NaCuNiF6 (space group P-31c) was studied in r²SCAN+U, where its atomic volume equals 12.2 Å3/atom.
orthorhombic PdZnCsF5 (space group #74) was studied in r²SCAN, where its energy above hull (E_hull) equals 0.0 meV per atom, its crystal binding energy relative to isolated atoms equals 3.64 eV/atom and its calculated density equals 5.07 g/cm^3.
monoclinic Zn2AgNaCl6 (space group #15) was studied in r²SCAN+rVV10, where its ΔE(VB1–VB2) equals 0.00 eV.
Within r²SCAN, cubic Zn2Mn3N (space group #213) is found to have an atomic volume of 11.9 Å3/atom.
Within r²SCAN, tetragonal RuPaPH (space group #129) is found to have a ρλ product along the least favorable axis of 20.8 ×10⁻¹⁶ Ω m².
Within r²SCAN+U, monoclinic Mn3MgCuO8 (space group #12) is found to have a site-resolved magnetic moment (Cu) of -0.92 μB.
tetragonal Cr2Sc2Ge2C (space group #139) was studied in r²SCAN, where its atomic volume equals 15.7 Å3/atom.
Within r²SCAN, tetragonal Sn2Cu4MgSc (space group #123) is found to have an average Bader charge of Sc of 1.47 e, an average Bader charge of Mg of 1.60 e, an average Bader charge of Cu of -0.58 e and an average Bader charge of Sn of -0.38 e.
Within r²SCAN, orthorhombic Zr4GeN2 (space group #63) is found to have a ρλ product along the least favorable axis of 32.4 ×10⁻¹⁶ Ω m².
Within r²SCAN shifted to the HSE06 gap, Li3Nd2PmSe6 (space group C2/m) (remark: 4f levels left out) is found to have a calculated onset energy in excess of the band gap Eg of 0.99 eV, a lowest photon energy with direct absorption coefficient α_dir ≥ 10 μm⁻¹ of 3.20 eV, a 589 nm absorption coefficient due to k-conserving transitions of 0.00 per μm and a maximum theoretical PV efficiency for a 0.5-micrometer-thick absorber (direct absorption only) of 2.1 %.
monoclinic CdLiKO2 (space group #12) was studied in r²SCAN, where its ΔHf equals -1.50 eV/atom.
Ba2LaS3 (space group C2/m) was studied in r²SCAN+rVV10, where its DOS at EF equals 0.32 per eV per atom.
VPt6Al (space group P4/mmm) was studied in r²SCAN, where its average Bader charge of V equals 1.44 e, its average Bader charge of Pt equals -0.60 e and its average Bader charge of Al equals 2.13 e.
Within r²SCAN, monoclinic NiCuSe2 (space group #7) is found to have an EFG tensor eigenvalue Vzz for Cu of 2.14 ×10²¹ V/m², a (Vxx − Vyy)/Vzz at the Cu site of 0.69, a magnitude of the Cu quadrupole coupling constant of 11.4 MHz, a highest nuclear quadrupole resonance frequency of copper of 6.14 MHz, an EFG tensor eigenvalue Vzz for Ni of -3.75 ×10²¹ V/m² and a (Vxx − Vyy)/Vzz at the Ni site of 0.27.
Y4BiN3 (space group P63/mmc) was studied in r²SCAN, where its spectral position of the reflectivity minimum equals 460 nm and its reflectance at the dip equals 17 %.
Within r²SCAN+rVV10, orthorhombic NbAlBr8 (space group #63) is found to have an energy above hull (E_hull) of 2 meV per atom, a crystal binding energy relative to isolated atoms of 3.34 eV/atom and a calculated density of 3.99 g/cm^3.
LaIrIn4 (space group Cmcm) was studied in r²SCAN, where its average Bader charge of La equals 1.45 e, its average Bader charge of Ir equals -1.51 e and its average Bader charge of In equals 0.02 e.
Within r²SCAN+rVV10, Ba3Bi2Se6 (space group C2/m) is found to have a shortest Bi–Se distance of 2.70 angstrom and a shortest Ba–Se distance of 3.10 angstrom.
Within r²SCAN, orthorhombic SnGeP2 (space group #46) is found to have a ρλ product along the least favorable axis of 74.7 ×10⁻¹⁶ Ω m².
La4FeGa3O12 (space group P-1) was studied in r²SCAN+U, where its B/G ratio equals 2.55, its longitudinal speed of sound equals 6.31 km/s, its transverse sound velocity equals 3.20 km/s, its Debye sound velocity vD equals 3.59 km/s, its ΘD equals 468 K and its minimum phonon thermal conductivity equals 1.4 W/m-K.
tetragonal RaCuFeCmO5 (space group #99) was studied in r²SCAN+U, where its Cu spin moment magnitude (with SOC) equals 0.48 μB, its Fe spin moment magnitude (with SOC) equals 3.69 μB and its absolute local spin moment on curium including SOC equals 6.28 μB.
monoclinic Al3InSc6 (space group #11) was studied in r²SCAN, where its 3p orbital population per Al atom (occupied states) equals 2.5 and its normalized first moment of the occupied Al 3p projected density of states about EF equals -2.22 eV.
monoclinic Fe2EuCl8 (space group #13) was studied in r²SCAN+U+rVV10, where its spacing between the uppermost valence band and the next one of like spin equals 0.00 eV.
Within r²SCAN, LaB2O4Cl (space group P-1) is found to have an electron effective mass in a direction tilted 3 degrees from the c axis of 36 mₑ.